DFT results

When V4Mn5Al (space group P4/mmm) is calculated with r2SCAN, the logarithmic volume derivative of the magnetic moment is 1.49 and the incompressibility K is 81.8 GPa.